Q: What does r²SCAN+rVV10 give for Cu(111) on ZnF2(100) (rutile structure) (remark: this method failed a lab check: a work of adhesion's change between two substrates)?
A: The W_sep is 0.54 J/m², the effective work of adhesion min(W_sep, 2γ_metal) is 0.54 J/m² and the wetting angle is 135 °.

Q: What does r²SCAN+rVV10 give for fluorite-type NiSi2(111) on top of orthorhombic SrCaGe(100) (remark: this method failed a lab check: work of separation)?
A: The W_sep is 1.24 J/m².